Calculated properties

Q: What does r²SCAN, against HSE06's band edges give for Mn substituting for Si in 6H-silicon carbide (P6_3mc, hexagonal)?
A: The E_C − E_D is 1.43 eV, the acceptor energy level E_A measured from the top of the valence band is 1.96 eV, the min(E_T − E_V, E_C − E_T) for the deepest defect level is 1.43 eV, the defect emission peak energy is 1.17 eV and the classical carrier capture barrier ΔE_b is 1.09 eV.

Q: What does r²SCAN, against HSE06's band edges give for Cd substituting for In in In4GeS4 (Pa-3, cubic)?
A: The E_C − E_D is 1.47 eV, the min(E_T − E_V, E_C − E_T) for the deepest defect level is 0.70 eV, the acceptor energy level E_A measured from the top of the valence band is 0.70 eV, the classical carrier capture barrier ΔE_b is 0.64 eV and the acceptor PL peak energy is 0.96 eV.

Task: estimate the r²SCAN+rVV10, against HSE06's band edges result for Cu substituting for Cd in ordered Mg0.25Cd0.75S (P-43m, cubic).
Answer: E_C − E_D 2.37 eV, acceptor energy level E_A measured from the top of the valence band 1.38 eV, min(E_T − E_V, E_C − E_T) for the deepest defect level 1.32 eV, defect emission peak energy 1.14 eV and classical carrier capture barrier ΔE_b 1.35 eV

Q: What does r²SCAN, against HSE06's band edges give for Ni in an interstitial position in alpha-tin tungstate?
A: The E_C − E_D is 0.24 eV and the min(E_T − E_V, E_C − E_T) for the deepest defect level is 0.77 eV.

Task: estimate the r²SCAN+rVV10, against HSE06's band edges result for Co in an interstitial position in MgCdGe2As4 (I-4, tetragonal).
Answer: E_C − E_D 0.36 eV and min(E_T − E_V, E_C − E_T) for the deepest defect level 0.36 eV

Q: What does r²SCAN, against HSE06's band edges give for interstitial Ag in Sr2SnO4 (Cmce)?
A: The E_C − E_D is 0.36 eV, the acceptor energy level E_A measured from the top of the valence band is 4.25 eV and the min(E_T − E_V, E_C − E_T) for the deepest defect level is 1.10 eV.

Q: What does r²SCAN, against HSE06's band edges give for Zn in an interstitial position in Hf3GeO8 (I-42m, tetragonal)?
A: The E_C − E_D is 1.78 eV, the acceptor energy level E_A measured from the top of the valence band is 4.62 eV and the min(E_T − E_V, E_C − E_T) for the deepest defect level is 1.78 eV.

Q: What does r²SCAN, against HSE06's band edges give for Li in an interstitial position in X2-scandium oxyorthosilicate?
A: The E_C − E_D is 1.03 eV and the min(E_T − E_V, E_C − E_T) for the deepest defect level is 1.03 eV.

Task: estimate the r²SCAN, against HSE06's band edges result for interstitial Ga in Lu2Mo4O15 (P21/c).
Answer: E_C − E_D 0.66 eV and min(E_T − E_V, E_C − E_T) for the deepest defect level 1.79 eV

Q: What does r²SCAN, against HSE06's band edges give for interstitial Be in LaBiO3 (R3c)?
A: The E_C − E_D is 1.69 eV, the acceptor energy level E_A measured from the top of the valence band is 3.09 eV and the min(E_T − E_V, E_C − E_T) for the deepest defect level is 1.96 eV.

Q: What does r²SCAN, against HSE06's band edges give for C in an interstitial position in Hf2ON2 (P1, triclinic)?
A: The E_C − E_D is 0.86 eV and the min(E_T − E_V, E_C − E_T) for the deepest defect level is 1.44 eV.

Task: estimate the r²SCAN+rVV10, against HSE06's band edges result for Fe substituting for vanadium in vanadium pentoxide (C2/m, monoclinic).
Answer: E_C − E_D 2.11 eV, acceptor energy level E_A measured from the top of the valence band 2.08 eV, min(E_T − E_V, E_C − E_T) for the deepest defect level 1.05 eV, defect emission peak energy 1.29 eV and classical carrier capture barrier ΔE_b 0.52 eV